{"formula": "a rearranged form of bare β-Si3N4(0001), after replacing 2.7 N per nm² by 3 F each", "case": "1.50 nm² cell", "xc": "RPBE//r2SCAN+rVV10", "remark": "a rebuilt layer, which a real surface needn't reach; this coverage is unstable against its neighbours, or a lower structure was missed", "vacuum-level shift ΔE_vac from the unmodified surface, with the slab-interior potential as reference [eV]": 0.81}
{"formula": "single gas-phase pair of neutral Mn and Bi atoms", "case": "lowest electronic state found, relative to the separate atoms", "xc": "scalar-relativistic CCSD(T)", "remark": "not checked against measurements; lacks spin-orbit coupling, which matters here", "pair interaction energy at an interatomic distance of 1 Å [eV]": 200.6, "pair interaction energy at an interatomic distance of 1.1 Å [eV]": 133.2, "pair interaction energy at an interatomic distance of 1.2 Å [eV]": 88.78, "pair interaction energy at an interatomic distance of 1.4 Å [eV]": 39.39, "pair interaction energy at an interatomic distance of 1.5 Å [eV]": 26.07, "pair interaction energy at an interatomic distance of 1.6 Å [eV]": 17.31}
{"formula": "gas-phase dissociative electron attachment e⁻ + GeH2(iPr) → GeH2 + iPr⁻", "xc": "B2GP-PLYP-D3(BJ)//ωB97X-D3(BJ)", "remark": "not checked against measurements", "0 K thermochemical threshold energy [eV]": 2.26}
{"formula": "Nb at the Σ7 (21-30)[0001] symmetric tilt grain boundary in hcp Ru", "case": "substituting on the most compressed Ru site, one solute atom per 0.61 nm²", "xc": "DFT (r2SCAN)", "remark": "this method missed its lab check", "impurity segregation energy with respect to the substitutional position in bulk Ru (negative = attractive) [eV]": -0.23}
{"formula": "single gas-phase pair of neutral C and Sn atoms", "case": "lowest electronic state found, classical scattering by the repulsive part of the potential, by centre-of-mass energy", "xc": "scalar-relativistic Hartree-Fock", "remark": "not checked against measurements", "transport cross-section σ_tr at E = 100 eV [Å²]": 2.79, "transport cross-section σ_tr at E = 300 eV [Å²]": 1.58, "transport cross-section σ_tr at E = 1000 eV [Å²]": 0.761, "transport cross-section σ_tr at E = 3000 eV [Å²]": 0.331}
{"formula": "single gas-phase pair of neutral He and Mg atoms", "case": "lowest electronic state found", "xc": "scalar-relativistic r2SCAN", "energy of the next electron configuration found above the lowest at 0.6 Å separation [eV]": 0.84, "energy of the next electron configuration found above the lowest at 0.7 Å separation [eV]": 0.98, "energy of the next electron configuration found above the lowest at 0.9 Å separation [eV]": 0.99, "energy of the next electron configuration found above the lowest at 1 Å separation [eV]": 0.99}
{"formula": "free-standing (101) slab of polar orthorhombic (Pca21) HfO₂ with 8 cation layers", "case": "polar axis c, with 5 H2O taken up on each face per 36 Å² cell", "xc": "r2SCAN on r2SCAN+rVV10 geometries", "remark": "not checked against measurements; it may have no barrier to the lower form; some molecules are loosely bound and turn easily; sensitive to the arrangement of H; only metastable", "electron potential energy in vacuum outside the positive polar surface minus that outside the negative one [eV]": -3.03}
{"formula": "gaseous Cu(acac)", "case": "name: (acetylacetonato)copper", "xc": "ωB97M-V//ωB97X-D3(BJ)", "positive-ion energy change on relaxing from the neutral's geometry [eV]": -0.40}